Calculated properties

When an In atom (bonded to 4 O; to 5 O without the defect; 2.44 Å from the defect) at an O vacancy holding one H (charge +1; as H on metal; the missing O was bonded to 1 In, 2 Ga and 1 Zn; nearest metals Ga at 2.0 Å, Ga at 2.0 Å, Zn at 2.1 Å, In at 2.4 Å and Zn at 3.7 Å) in low-density non-crystalline InGaZnO$_{4}$ (mass density 5.24 g/cm³) is calculated with HSE06 on r2SCAN geometries (remark: such values missed their lab check, which had only other elements; a learned potential made the glass; the structure isn't a minimum in HSE06), the C_Q(¹¹⁵In) is -283 MHz.